First-principles data

1. non-crystalline SiO₂ with 4.1 surface OH groups per square nanometer, reaction O-H* + MoF6 → O-MoF5* + HF at a full inhibitor layer of trimethoxy(propyl)silane (bound by Si(nPr)(OMe)3 + H* → SiC5H13O2* + CH4O; 2.8 per nm²), less one molecule per cell,, 1.45 nm² surface unit cell, gas-phase pressure of 10 Pa: transition-state theory on rev-vdW-DF2//r2SCAN+rVV10 (remark: not checked against measurements; one patch of a glass that a learned potential made; the slab has a lower form; with estimated vibrations) common logarithm of the net per-site reaction rate in s⁻¹ at 250 °C, competition from other reactions ignored -7.0, common logarithm of the net per-site reaction rate in s⁻¹ at 400 °C, competition from other reactions ignored -5.5, common logarithm of the net per-site reaction rate in s⁻¹ at 550 °C, competition from other reactions ignored -4.6
2. 8-cation-layer free-standing (100) slab of α-PbO₂-structured GeO₂ (Pbcn), Miller indices referred to a 4.3 × 5.3 × 4.8 Å cell, clean surface: r2SCAN+rVV10 (remark: not checked against measurements) σ_surf along the 4.77 Å cell vector (tension-positive convention) -4.39 N/m, τ_⊥ (surface stress normal to the 4.77 Å cell edge, tension positive) -1.81 N/m, absolute value of the shear surface stress τ_xy with x parallel to the 4.77 Å lattice vector 0.00 N/m
3. bare C54-phase TiSi₂(001), C atom (bonded to H, 2 C and Mg; one of 6 alike) of intact adsorbed MgCp2, coverage 0.64 × 10¹⁴ cm⁻²: r2SCAN on r2SCAN+rVV10 geometries (remark: the thin slab distorts; the surface is metastable, as it has a lower form; partly dissociated, with a bond stretched by over 18%) initial-state Bader charge of C (no core hole) -0.17 e, range of initial-state C 1s core-level shifts among like atoms (max − min) 0.34 eV
4. the gas-phase dissociative electron attachment e⁻ + MgCl(NCO) → Mg(NCO) + Cl⁻: CCSD(T)//ωB97X-D3(BJ) (remark: not checked against measurements) reaction threshold energy from thermochemistry at 0 K 1.24 eV
5. aqueous cleavage of the Sn-O bond of Sn(OH)3-OGa(OH)2(H2O) (a cluster model of an oxide of In, Ga, Zn or Sn, such as IGZO or ITO) by HCl, reactants plus 3 explicit H2O, preformed etchant complex conc. 1 M, incoming group attaches to the metal first: ωB97M-V/SMD//B3LYP-D4 (remark: this method missed its lab check; the change with temperature is unreliable; the metal has fewer neighbors than in many solids, so may react far more easily than its film; the metal may hold too few waters; ωB97M-V's barriers on metals are below measured ones; forms with a further bridge, which can be much lower, were left out) Gibbs free energy barrier at 80 °C (largest rise from the reactants or any preceding minimum) 52.7 kJ/mol, log10 of the Eyring rate constant per bond (s⁻¹) at 80 °C and 1 M preassociated etchant 5.1
6. a bilayer of WSSe (Se-W-S from the bottom) on MoSe2 in AbA CbC stacking, sites lettered from the bottom, anions in capitals, strained to a common lattice: HSE06-D3(BJ) on r2SCAN+rVV10 geometries (remark: not checked against measurements; sensitive to the layer spacing, which this method didn't relax) ΔE relative to AbA BaB stacking 36.78 meV per unit cell
7. amorphous In-Ga-Zn oxide (In:Ga:Zn = 4:2:3), O atom (bonded to 2 In and 2 Zn; 3.82 Å from the defect) at interstitial H (charge -1; as a hydroxyl; nearest metals In at 2.6 Å, In at 2.8 Å, Zn at 2.8 Å, In at 2.9 Å and Zn at 3.0 Å): HSE06 on r2SCAN geometries (remark: such values missed their lab check; a learned potential made the glass; it may ionize in a larger cell; metals trap two of the electrons, and in HSE06 such forms are almost never as stable as charge +1) ¹⁷O C_Q 2.85 MHz
8. P21/c Hf₀.₅Zr₀.₅O₂ co-doped with 12.5% Al and 6.25% Ti on the cation sublattice, charge-compensated by vacancies on 3.12% of O sites, zero stress, one Hf₁₃Zr₁₃Al₄Ti₂O₆₂ special quasirandom structure (SQS): DFT-LDA (remark: not checked against measurements) mean optical dielectric constant 5.01
9. RuH(PF₂)(PF₃)₂/Ru(0001): rev-vdW-DF2 shortest bond between an Ru atom of the adsorbate and an Ru atom of the surface 2.65 Å, shortest P-Ru distance (adsorbate P, surface Ru) 2.31 Å, shortest H-Ru distance (adsorbate H, surface Ru) 1.78 Å, longest ruthenium-phosphorus bond length in the adsorbate 2.29 Å, longest fluorine-phosphorus bond length in the adsorbate 1.62 Å, ruthenium–hydrogen bond length in the adsorbate 1.84 Å
10. amorphous 1:3:6 indium-gallium-zinc oxide, In atom (neighbours O at 2.03, 2.11, 2.14, 2.19 and 2.41 Å; nearest metal Ga at 3.18 Å; 4.86 Å from the defect) at an O vacancy (charge +1; the missing O was bonded to 2 Ga and 2 Zn; nearest metals Ga at 1.8 Å, Zn at 2.2 Å, Zn at 2.4 Å, Ga at 3.0 Å and Zn at 3.1 Å): LAK on r2SCAN geometries (remark: a learned potential made the glass; it may ionize in a larger cell; this form is never the stable one in HSE06) site-projected s spin magnetisation (PAW sphere) 0.005 electrons, p-electron spin moment of the atom within its PAW sphere 0.002 electrons, d-orbital spin population in the atom's PAW sphere 0.000 electrons
11. a-InGaZnO₄ (low density, 4.75 g/cc), O atom (bonded to 1 In and 3 Zn; 3.95 Å from the defect) at interstitial H (charge -1; as a hydroxyl; nearest metals Zn at 2.4 Å, In at 2.6 Å, In at 2.6 Å, In at 2.9 Å and Zn at 3.2 Å): r2SCAN meta-GGA (remark: such values missed their lab check; a learned potential made the glass; it may ionize in a larger cell; metals trap two of the electrons, and in HSE06 such forms are almost never as stable as charge +1) ¹⁷O C_Q 3.88 MHz, EFG tensor asymmetry 0.75
12. bare TiN(100) slab, reaction [C6H6N]* + Ru(EtCp)2 → EtCp* + [C6H6N]Ru(EtCp)* (Ru(EtCp)2 = bis(ethylcyclopentadienyl)ruthenium) at a full inhibitor layer of aniline (bound by aniline → C6H6N* + ½ H2; 4.5 per nm²), less one molecule per cell,, slab cell with a surface area of 1.78 nm²: optB88-vdW//r2SCAN+rVV10 (remark: not checked against measurements; a lower path may exist; from a constrained structure, not a true saddle; its electronic state is in doubt) ΔE‡ (from the adsorbed state) 5.05 eV
13. one Cl atom filling a single Ta vacancy 4.2 Å beneath the Si-terminated (101̄2) facet of TaSi₂, off-site relaxation of Cl: rev-vdW-DF2 (remark: this method missed its lab check on pure metals) Cl_Ta defect formation energy with chemical potentials fixed by gas-phase HCl minus ½ H₂ for Cl and the elemental solid for Ta 5.30 eV
14. [Co(CH₂N₅)(OH)(H₂O)₃]⁰(aq), trigonal bipyramidal, quartet, ligand bound by 1 ring N; ligand, in any protonation state: 5-aminotetrazolate: ωB97M-V/SMD//B3LYP-D4 with 12 explicit outer waters combined IAO charge of all outer-sphere H2O molecules -0.11 e
15. otherwise H-saturated Si(110) surface, band of the bend of SiH bonded to three Si (4 modes per cell) at the reacting site before the step SiH2Cl2(g) → SiH2Cl* + Cl* (at two bonded surface atoms (bare Si and bare Si)), A_cell = 1.3 nm²: GGA-PBEsol ω_harm (intensity-weighted mean) 592 cm^-1
16. gas-phase reaction BH2(nPr) → BH3 + propene: transition-state theory on CCSD(T)//ωB97M-V (remark: not checked against measurements; the saddle lies below the separated products) log10 k∞ (s⁻¹) at 200 °C 3.2, log10 k∞ (s⁻¹) at 300 °C 4.9, log10 k∞ (s⁻¹) at 400 °C 6.0